Simulation summary

DFT (r2SCAN) predicts that a nanosheet of NbTlOBr4 (space group No. 5) (1 layer) has an ionization energy of 6.92 eV. DFT (PBEsol) gives a thin film exposing the (11-20) face of MgCN2 (about 8 Å thick, with Zn for the outermost Mg) an ionization energy of 5.73 eV. DFT (LDA) gives a thin film exposing the (11-20) face of CoCuK2H6 (about 11 Å thick (on the ordered crystal's own axes), with Br for the outermost H) an ionization energy of 5.44 eV. DFT (PBEsol) predicts that the (100) facet of ordered BeHg0.5Zn1.5S3 (space group No. 5) (16.7 Å film) has an ionization energy of 5.95 eV. HISS predicts that a nanosheet of Sb6S2Se2Te5 (space group No. 12) (1 layer) (remark: doubtful: this k-mesh is coarse for a metal) has an ionization energy of 5.50 eV. WC gives the (100) surface of Li4OBr2 (space group I4/mmm) (9.7 Å film) an ionization energy of 5.60 eV. DFT (r2SCAN) gives the (010) facet of CdSbO2Cl (space group No. 11) (6.0 Å film) an ionization energy of 6.07 eV. DFT (LDA) predicts that aluminum at the gallium position (Al_Ga) (next to 1 Ga, 1 S and 2 Te) in a sheet of Ga3TeSeS (16.7% Al) (remark: doubtful) has an ionization energy of 5.52 eV.